Calculated properties

With DFT-r2SCAN, we obtain for MnP-type FeP an electrons per atom (filled shells, Fe 3d) of 7.0, a band centre from the Fermi level (filled shells, Fe 3d) of -2.27 eV, an electrons per atom (filled shells, P 3p) of 3.5 and a band centre from the Fermi level (filled shells, P 3p) of -5.05 eV.

With DFT-r2SCAN, we obtain for HfTi3P4 in P3m1 a shear modulus of 95.8 GPa, a Young's modulus of 236 GPa, a Poisson ratio of 0.23, a density of 5.74 g/cm³, a hydrostatic bulk modulus of 145 GPa and a universal anisotropy index of 0.48.

With r2SCAN+U, we obtain for VHgAg3O4 in P1 a formation energy of -1.1 eV/atom.

With DFT-r2SCAN, we obtain for Ru5NbZr4 in P4/mmm a states at the Fermi level per eV per atom of its element (Zr 4d) of 0.23, a states at the Fermi level per eV per atom of its element (Nb 4d) of 0.80 and a states at the Fermi level per eV per atom of its element (Ru 4d) of 0.40.

Calculations on RuSr3NaO6 in R-3c with DFT-r2SCAN yield a bulk modulus of 104 GPa.

With r2SCAN+rVV10, we obtain for PuLi2At6 in P-31m a sizes of spin moments (with spin-orbit coupling, Pu) of 4.44 μB.

With r2SCAN+rVV10, we obtain for C11H9F2NO3 in P2_1 an electron mass (along b) of 8.0 m_e and an electron mass (at 6° from c) of 20 m_e.

With r2SCAN shifted to the HSE06 gap, we obtain for Pu2LiNa3O6 in C2/m a refractive index at long wavelengths of 1.94, an electronic permittivity of 3.77, a refractive index at 589 nm of 2.02, a birefringence at long wavelengths of 0.256, a birefringence at 589 nm of 0.348 and a Abbe number of 12.

Calculations on PaBiSrO2 in I4mm with DFT-r2SCAN yield a calculated least direct gap of 0.30 eV and a calculated band gap with spin-orbit coupling of 0.00 eV.

Calculations on Bi2PtPdSr in P2_1/m with r2SCAN+rVV10 yield a states at Fermi level with spin-orbit coupling of 0.44 per eV per atom.

With r2SCAN+rVV10, we obtain for CuCsCl2 in R-3m a nearest neighbours (Cu–Cl) of 2.08 Å and a nearest neighbours (Cs–Cl) of 3.45 Å.

Calculations on BaMo3B4O12 in C2 with r2SCAN+U yield a distance to the next valence band of its spin of 0.00 eV.

With DFT-r2SCAN, we obtain for Zn2PtHf in Cmcm a wavelength (dip in reflectance) of 570 nm and a reflectance (dip in reflectance) of 49 %.

With r2SCAN+rVV10, we obtain for MgScInSe3 in Cmcm an energy above hull of 120 meV/atom, a cohesive energy of 4.10 eV/atom and a density of 4.66 g/cm³.

Calculations on Mo2Ta6Ti in C2/m with DFT-r2SCAN yield a mean Bader charge (Ti) of 1.13 e, a mean Bader charge (Ta) of 0.08 e and a mean Bader charge (Mo) of -0.80 e.

With r2SCAN+rVV10, we obtain for Cs2Li2GeS4 in P-1 a hole mass (along a) of 1.1 m_e and a hole mass (at 10° from [01−1]) of 14 m_e.

With DFT-r2SCAN, we obtain for IrLaGe2 in Cmcm a unscreened plasma energy of free electrons of 4.58 eV, a least unscreened plasma energy over polarisations of 2.40 eV, a lowest plasmon of 15.41 eV, a sunlight absorbed by an opaque piece of 46 %, a daylight through a 10 nm film of 34 % and a width of hyperbolic range of 0.00 eV.

With DFT-r2SCAN, we obtain for Bi2Pd3 in Ibam a states at Fermi level with spin-orbit coupling of 0.36 per eV per atom.

With DFT-r2SCAN, we obtain for Al3CuY3Si2 in P-62m a formation energy of -0.7 eV/atom.

Calculations on Mg2Pd6BP in P-1 with DFT-r2SCAN yield a plasma frequency of 3.86 eV, a rms Fermi velocity of 4.89 ×10⁵ m/s, a resistivity times mean free path of 17.9 ×10⁻¹⁶ Ω m², a lowest plasma frequency of 2.82 eV, a highest plasma frequency of 4.50 eV and a resistivity times mean free path along best axis of 14.3 ×10⁻¹⁶ Ω m².

With r2SCAN shifted to the HSE06 gap, we obtain for Tl2AcMnO6 in P1 a calculated onset above band gap of 0.09 eV, an onset of direct absorption at 10 per μm of 3.24 eV, a direct absorption at 589 nm of 2.0 per μm and an efficiency of an ideal solar cell 0.5 μm thick by direct absorption of 24.9 %.

With DFT-r2SCAN, we obtain for ZrPbO3 in Pba2 a bulk modulus of 121 GPa. In the lab, ZrPbO3 (orthorhombic (I), Pbam) shows a bulk modulus of 154 GPa (K0' fixed at 4, Birch-Murnaghan fit, X-ray diffraction).

Calculations on Pd2Mg10Sr in Fmmm with DFT-r2SCAN yield a states at the Fermi level per eV per atom of its element (Sr 4d) of 1.29 and a states at the Fermi level per eV per atom of its element (Pd 4d) of 0.13.

Calculations on PuCaNa2Cl8 in P2/m with r2SCAN+rVV10 yield a mean electron effective mass of 12.00 m_e.